hexagonal Ag1 Li1 Sb2 Sr2 in P-6m2, no. 187 by BEEF-vdW => B0 35 GPa